Relaxed structures from a DFT study of Se on Si's site in SiGe (F-43m); an ordered alloy

They can include metastable forms, forms that only their symmetry keeps from distorting, and reference structures, such as a clean host or a free molecule. Many lattices were held, and may come from another functional. Learned potentials proposed many of the starting structures, and made any amorphous part.

A supercell with the defect (108 Ge, 1 Se and 107 Si atoms, charge +1, net moment 1 μB), relaxed in HSE06:
216
Lattice="-0.0001 0 -16.6403 16.6402 0 0.0001 0 -16.6402 0" pbc="T T T"
Ge 11.09 -16.638 -16.638
Ge 13.857 -13.857 -16.632
Ge 16.638 -11.09 -16.638
Ge 2.776 -8.325 -16.638
Ge 5.554 -5.554 -16.635
Ge 8.325 -2.776 -16.638
Ge 16.527 -16.526 -16.518
Ge 2.88 -2.88 -16.535
Si 12.476 -15.253 -15.253
Si 9.708 -12.478 -15.252
Si 15.253 -12.476 -15.253
Si 1.387 -9.707 -15.251
Si 6.935 -9.705 -15.253
Si 12.478 -9.708 -15.252
Si 4.16 -6.936 -15.254
Si 9.705 -6.935 -15.253
Si 6.936 -4.16 -15.254
Si 9.707 -1.387 -15.251
Si 1.411 -15.226 -15.224
Si 6.942 -15.247 -15.247
Si 4.165 -12.473 -15.248
Si 15.247 -6.942 -15.247
Si 1.36 -4.181 -15.233
Si 12.474 -4.165 -15.248
Si 4.181 -1.36 -15.233
Si 15.227 -1.41 -15.225
Ge 13.853 -16.632 -13.854
Ge 5.549 -13.865 -13.865
Ge 11.092 -13.865 -13.865
Ge 16.632 -13.853 -13.853
Ge 2.774 -11.09 -13.864
Ge 8.321 -11.092 -13.866
Ge 13.865 -11.092 -13.865
Ge -0.001 -8.324 -13.863
Ge 5.548 -8.32 -13.866
Ge 11.092 -8.321 -13.866
Ge 2.779 -5.554 -13.859
Ge 8.32 -5.549 -13.866
Ge 13.865 -5.549 -13.865
Ge 5.555 -2.779 -13.859
Ge 11.091 -2.774 -13.864
Ge 8.324 0.001 -13.863
Ge 2.774 -16.638 -13.848
Ge 16.638 -2.774 -13.848
Si 9.708 -15.252 -12.477
Si 15.253 -15.253 -12.476
Si 4.166 -15.247 -12.472
Si 1.389 -12.471 -12.471
Si 6.935 -12.478 -12.478
Si 12.48 -12.48 -12.48
Si 4.161 -9.705 -12.478
Si 9.707 -9.707 -12.479
Si 15.252 -9.708 -12.477
Si 1.384 -6.938 -12.475
Si 6.934 -6.934 -12.48
Si 12.478 -6.935 -12.478
Si 4.16 -4.16 -12.478
Si 9.705 -4.161 -12.479
Si 15.247 -4.166 -12.472
Si 1.387 -1.387 -12.468
Si 6.939 -1.384 -12.475
Si 12.471 -1.389 -12.471
Ge 16.638 -16.638 -11.089
Ge 2.773 -13.863 -11.09
Ge 8.321 -13.866 -11.092
Ge 13.865 -13.865 -11.092
Ge -0.001 -11.09 -11.089
Ge 5.548 -11.092 -11.093
Ge 11.093 -11.093 -11.093
Ge 2.774 -8.321 -11.092
Ge 8.32 -8.32 -11.094
Ge 13.866 -8.321 -11.092
Ge -0.001 -5.55 -11.09
Ge 5.548 -5.548 -11.093
Ge 11.092 -5.548 -11.093
Ge 2.776 -2.775 -11.089
Ge 8.321 -2.774 -11.092
Ge 13.863 -2.773 -11.09
Ge 5.55 0.001 -11.09
Ge 11.09 0.001 -11.089
Si 1.387 -15.251 -9.706
Si 6.936 -15.253 -9.705
Si 12.479 -15.253 -9.707
Si 4.161 -12.478 -9.706
Si 9.707 -12.48 -9.707
Si 15.252 -12.479 -9.706
Si 1.387 -9.706 -9.707
Si 6.935 -9.707 -9.707
Si 12.48 -9.707 -9.706
Si 4.161 -6.935 -9.708
Si 9.707 -6.935 -9.707
Si 15.253 -6.936 -9.706
Si 1.387 -4.163 -9.706
Si 6.935 -4.161 -9.708
Si 12.478 -4.161 -9.706
Si 4.163 -1.387 -9.706
Si 9.706 -1.387 -9.707
Si 15.251 -1.387 -9.706
Ge 2.776 -16.638 -8.324
Ge 0 -13.865 -8.322
Ge 5.549 -13.866 -8.321
Ge 11.093 -13.867 -8.32
Ge 2.774 -11.091 -8.322
Ge 8.321 -11.094 -8.32
Ge 13.866 -11.093 -8.32
Ge -0.001 -8.324 -8.323
Ge 5.547 -8.321 -8.321
Ge 11.094 -8.32 -8.32
Ge 2.774 -5.55 -8.323
Ge 8.321 -5.547 -8.321
Ge 13.865 -5.549 -8.321
Ge 5.55 -2.774 -8.323
Ge 11.091 -2.774 -8.322
Ge 16.638 -2.776 -8.324
Ge 8.324 0.001 -8.323
Ge 13.865 0 -8.322
Si 4.161 -15.253 -6.937
Si 9.707 -15.253 -6.935
Si 15.25 -15.25 -6.938
Si 1.385 -12.474 -6.94
Si 6.934 -12.48 -6.934
Si 12.479 -12.479 -6.935
Si 4.161 -9.708 -6.935
Si 9.707 -9.707 -6.934
Si 15.253 -9.707 -6.934
Si 1.389 -6.942 -6.942
Si 6.935 -6.935 -6.935
Si 12.48 -6.934 -6.934
Si 4.166 -4.166 -6.94
Si 9.707 -4.161 -6.935
Si 15.253 -4.161 -6.937
Si 1.387 -1.387 -6.943
Si 6.942 -1.389 -6.942
Si 12.473 -1.385 -6.94
Ge 5.56 -16.633 -5.56
Ge 2.78 -13.857 -5.556
Ge 2.773 -8.324 -5.55
Ge 16.632 -5.56 -5.561
Ge 2.775 -2.775 -5.563
Ge 8.324 -2.773 -5.55
Ge 13.857 -2.781 -5.557
Ge 0.001 -0.001 -5.559
Ge 8.321 -13.866 -5.549
Ge 13.866 -13.866 -5.548
Ge 0 -11.091 -5.549
Ge 5.549 -11.092 -5.549
Ge 11.093 -11.093 -5.547
Ge 8.321 -8.321 -5.547
Ge 13.866 -8.321 -5.549
Ge 5.549 -5.549 -5.549
Ge 11.092 -5.549 -5.549
Ge 11.091 0 -5.549
Si 6.937 -15.253 -4.161
Si 1.367 -15.233 -4.18
Si 12.476 -15.25 -4.164
Si 4.161 -12.476 -4.161
Si 9.707 -12.479 -4.161
Si 15.25 -12.476 -4.164
Si 1.387 -9.707 -4.162
Si 6.936 -9.708 -4.161
Si 12.479 -9.707 -4.161
Si 4.166 -6.942 -4.166
Si 9.708 -6.936 -4.161
Si 15.253 -6.937 -4.161
Si 1.411 -4.189 -4.187
Si 6.942 -4.166 -4.166
Si 12.476 -4.161 -4.161
Si 4.188 -1.412 -4.186
Si 9.707 -1.387 -4.162
Si 15.233 -1.368 -4.181
Ge 2.895 -16.528 -2.885
Ge 16.527 -2.896 -2.887
Ge 8.325 -16.638 -2.776
Ge 0.001 -13.854 -2.771
Ge 5.56 -13.854 -2.781
Ge 11.092 -13.865 -2.774
Ge 2.775 -11.09 -2.775
Ge 8.323 -11.091 -2.774
Ge 13.865 -11.091 -2.774
Ge 5.55 -8.324 -2.774
Ge 11.09 -8.324 -2.774
Ge 16.638 -8.325 -2.776
Ge 2.775 -5.566 -2.776
Ge 13.853 -5.56 -2.781
Ge 8.324 -5.55 -2.774
Ge 5.566 -2.775 -2.775
Ge 11.09 -2.775 -2.775
Ge 13.855 -0.001 -2.771
Si 9.707 -15.251 -1.387
Si 4.188 -15.227 -1.362
Si 15.233 -15.233 -1.405
Si 1.387 -12.47 -1.386
Si 6.942 -12.472 -1.384
Si 12.473 -12.474 -1.388
Si 4.163 -9.707 -1.387
Si 9.706 -9.706 -1.386
Si 15.251 -9.707 -1.386
Si 1.387 -6.946 -1.387
Si 6.939 -6.939 -1.389
Si 12.471 -6.942 -1.384
Si 4.181 -4.181 -1.413
Si 9.707 -4.163 -1.387
Si 15.227 -4.189 -1.362
Se 1.385 -1.386 -1.388
Si 6.946 -1.387 -1.386
Si 12.471 -1.387 -1.386
Ge 5.566 -16.638 0.001
Ge 2.774 -13.851 0.002
Ge 8.325 -13.862 0
Ge 5.55 -11.09 0.001
Ge 11.091 -11.091 0.002
Ge 8.321 -8.321 0.001
Ge 13.862 -8.324 0
Ge 16.638 -5.566 0.001
Ge 11.091 -5.55 0.001
Ge 13.852 -2.774 0.001
